crystal	symmetry	case	theory	result
YH2Cl	R-3m, No. 166	-	HSE	calculated minimum direct band gap 2.66 eV; calculated band gap with SOC 2.46 eV
BaAgZn2	R-3m, No. 166	-	r²SCAN	volume 25.6 Å^3/atom
PbPdNpO6	P-31c, No. 163	-	r²SCAN	ΔE to next VB (same spin) 0.01 eV
Y7Ru2Te2	Imm2, No. 44	-	r²SCAN	volume scaling exponent of the magnetic moment 1.47; bulk modulus B 64.1 GPa
Ni3RuPt	P-1, No. 2	-	r²SCAN	local magnetic moment on Ru 0.94 μ_B; local magnetic moment on Pt 0.27 μ_B
Y2Ag2Se3S	Cm	-	r²SCAN shifted to the HSE06 gap	refractive index at 589 nm for light polarized nearly perpendicular to the ab plane 2.95; 589 nm refractive index along an indicatrix axis inclined at 5° to a 2.99; refractive index along the b axis at 589 nm 3.02
Tm2OsB6	Pbam, No. 55	-	r²SCAN	shortest B–B distance 1.72 Å; dNN(Os–B) 2.32 Å; dNN(Tm–B) 2.56 Å
Cs3Ca2PaTe6	C2/m, No. 12	-	r²SCAN+rVV10	energy separation between the two highest valence bands 0.00 eV
FeCrN2	I-42d, No. 122	-	r²SCAN	dNN(Cr–N) 1.86 Å; dNN(Fe–N) 1.97 Å
CaScIrO6	P-31c	-	r²SCAN	average Bader charge of Ca 1.66 e; average Bader charge of Sc 2.10 e; average Bader charge of Ir 2.44 e; average Bader charge of O -1.03 e
Ta2Nb10InSn3	Pmmm	119Sn Mössbauer spectrum	r²SCAN	⟨δ⟩ relative to CaSnO3 or SnO2 1.37 mm/s
SnHCl3	P21/c, No. 14	-	r²SCAN+rVV10	dNN(H–Cl) 1.30 Å; dNN(Sn–Cl) 2.56 Å
CaRhSn2	Cmcm, No. 63	-	r²SCAN	CIELAB lightness 72; CIELAB a* 0.00; CIELAB b* 0.00; CIELAB chroma C* 1
Sc3Pd3Ge2Si	P-62m, No. 189	-	r²SCAN	dNN(Pd–Si) 2.53 Å; dNN(Pd–Ge) 2.59 Å; dNN(Sc–Ge) 2.79 Å
C12H13N3S	P-1, No. 2	-	r²SCAN+rVV10	Pugh's ratio B/G 3.18; longitudinal sound velocity 3.51 km s⁻¹; shear sound velocity 1.65 km s⁻¹; vm 1.86 km s⁻¹; θD 262 K; minimum lattice thermal conductivity 0.85 W/(m K)
CmP5	P21/m, No. 11	-	r²SCAN	net magnetisation 0.00 μB per formula unit